Calculated properties

Crystal  Symmetry  System  Method  Remark  Result
ternary skutterudite Ge3Ir2S3  R-3  -  r2SCAN+rVV10  -  G 88 GPa; modulus of elasticity in tension 219 GPa
rhombohedral Sn2AsTe  R-3m  -  r2SCAN+rVV10  -  net spin moment 0.00 μB/atom
monoclinic WInO4  C2/m  -  PBEsol  -  mass per unit volume 8.41 g/cc; ΔE vs. competing phases 57 meV atom⁻¹
TiW5Re4  R-3m  -  r2SCAN  -  G 166 GPa; modulus of elasticity in tension 425 GPa
V7Fe17Ga4Al4  I4mm  -  r2SCAN+DMFT at 600 K with a fixed double counting  -  resistivity change with the assumed scattering rate scaled by 0.1 37 %; κel (DMFT, PM phase, T = 600 K) 2.5 W/(m·K)
orthorhombic BiMg2BaSb  Pnma  wavelength: 980, thickness: 1000, diameter: 20, bias: 1, gap: HSE06, bands: hse06  a photodiode's simulation (drift-diffusion, with HSE06's gap and carriers and r2SCAN's spectrum)  -  photodetector bandwidth 5.59 GHz; quantum efficiency at a wavelength of 980 nm 96 %; bandwidth-efficiency product (BEP) 5.34 GHz; photodiode saturation current density 659.0 A/cm²
cubic PtRuW6  Pm-3  -  r2SCAN  -  TD-DFT optical penetration depth δp at λ = 30.4 nm 15.2 nm; TD-DFT optical penetration depth δp at λ = 58.4 nm 4.5 nm; R(30.4 nm) from TDDFT 0.66 %; R(58.4 nm) from TDDFT 34.8 %
orthorhombic FeAlO4H2  Pmn2_1  temperature: 300  Boltzmann equation in r2SCAN+rVV10  without scattering by spins  BTE-calculated mean phonon thermal conductivity κph at 300 K using the r²SCAN functional 18.21 W/(m·K); smallest principal value of the lattice thermal conductivity tensor at 300 K from r²SCAN with van der Waals interactions 5.36 W/(m·K); κL anisotropy (max/min) at 300 K from the r²SCAN phonon BTE 5.23